First-principles data

When Ti4CoAlN2 (P-6m2, No. 187) (uniaxial [0001] strain of -1.5%) is calculated with r2SCAN meta-GGA, the avg. transverse strain εT is 0.358 %.